Computed values

GaCa (Cmcm)
functional: DFT-r2SCAN
density: 3.55 g/cm³
energy above competing phases: -3 meV/atom
cohesive energy: 3.01 eV/atom
states at Fermi level: 0.45 per eV per atom

SnNiTm(100) surface (Pnma), treated as non-magnetic
functional: r²SCAN+rVV10
surface energy: 1.66 J/m²

RhSrGe2 (Cmcm)
functional: DFT-r2SCAN
bulk modulus: 74 GPa

V4LiO5F7 (P1)
functional: r²SCAN+U
volume: 11.5 Å³ per atom

spinel Mn2CdO4
functional: DFT-r2SCAN
shear modulus: 37 GPa
Young's modulus: 101 GPa

ThPt3 (P63/mmc)
functional: DFT-r2SCAN
shear modulus: 43 GPa
Young's modulus: 120 GPa

Al3Mn(314) surface (P42/mnm)
functional: DFT-r2SCAN
work function: 4.08 eV

GaCd2CuTe4 (I-4)
functional: DFT-HSE06
theoretical band gap: 1.26 eV

Co3Mn4(001) surface (I4/mmm)
functional: DFT-r2SCAN
work function: 3.93 eV

cubic BAs (F-43m)
functional: DFT-PBEsol
shear modulus: 129 GPa
Young's modulus: 296 GPa
experiment: shear modulus = 128 GPa (zincblende, single crystal, averaged), Young's modulus = 388 GPa (cubic, single crystal)

KRbS (Pnma)
functional: DFT-r2SCAN
formation energy: -1.25 eV per atom

NaCuSe2 (Cccm)
functional: DFT-r2SCAN
formation energy: -0.55 eV per atom